DFT results

* MoTc2B (Cmcm), (041) surface: r²SCAN workfunction 4.32 eV
* Bi1 Ga1 Se3 (Ama2, orthorhombic), (010) surface: r2SCAN+rVV10 electron affinity (semilocal DFT) 4.56 eV, semilocal ionization energy 6.06 eV
* Cu2 Si2 Tm1 (I4/mmm, tetragonal), (112) surface: r²SCAN workfunction 4.48 eV
* B2 Ga2 O7 Sr1 (Cm, monoclinic): HSE calculated minimum vertical gap between the valence and conduction bands 5.94 eV, calculated E_g (with SOC) 5.75 eV